r2SCAN meta-GGA predicts that AgAlSTe [Cc] has a lattice parameter a of 8.548 angstrom, a lattice constant b of 8.580 angstrom, a unit-cell parameter c of 6.875 angstrom, a ρ_calc of 4.774 g/cm3, an avg. NN distance r_NN of 2.434 angstrom and a β (conventional cell) of 125.6 deg.